DFT results

Au$_3$BiSe$_4$ [C2/m] was studied in HSE, where its atomic volume equals 23.9 A^3/atom. Ti2CuAl3 [R-3m] was studied in r²SCAN, where its net magnetization equals 0.31 μB/atom. Within r²SCAN, scheelite HfGeO$_4$ ((001) plane strained biaxially by +1.2%) is found to have a strain energy E$_s$ of 4.585 meV per atom and an average in-plane stress (tensile positive) of 5.830 GPa. TaNi [P4/nmm] (+1.5% biaxial (001) strain at constant perpendicular cell length) was studied in EAM (force field), where its lowest ω$_{opt}$(Γ) (< 0 if imaginary) equals 106.6 cm⁻¹. Within GGA-PBEsol, ZrSi2C3 [Imm2] (-1.2% biaxial strain in the (100) plane) is found to have a strain energy E$_s$ of 5.052 meV per atom and an average in-plane stress (tensile positive) of -5.584 GPa. Within r²SCAN, Cd$_3$Zn$_4$Se$_7$ [R3m] ((0001) plane strained biaxially by -1%) is found to have a lowest ω$_{opt}$(Γ) (< 0 if imaginary) of 20.74 cm⁻¹. Ti3AuN [Pm-3m] (+2% biaxial strain in the (001) plane) was studied in HSE, where its computed band-gap energy equals 0.00 eV. HfTaZrSi6 [P2] was studied in r²SCAN, where its electron-phonon coupling constant λ equals 0.298 and its electronic mean free path at T = 300 K equals 13.35 nm. Within r²SCAN, MgIrSb [F-43m] (remark: without LO-TO splitting) is found to have a top zone-centre optical mode of 259 cm⁻¹. Within GW (G₀W₀@PBEsol), TiNb$_2$Ru [F$\bar{4}$3m] (at a pressure of 9 GPa) is found to have a computed band-gap energy of 0.00 eV. Within N12, La$_2$AsS [P4/mmm] is found to have an elastic stiffness c13 of 21.93 GPa, an elastic stiffness c33 of 187.9 GPa, an elastic stiffness c44 of 26.75 GPa, a Poisson's ratio from the Hill-averaged bulk and shear moduli of 0.264, a speed of sound (longitudinal, polycrystalline) of 4.673 km/s and a polycrystalline shear wave velocity of 2.647 km/s. SiO$_2$ [Ibam] was studied in r²SCAN+D3(BJ)-ATM, where its computed band-gap energy equals 6.51 eV. In experiments on SiO2 (quartz, P3121), the band gap is 9.0 eV (approximate).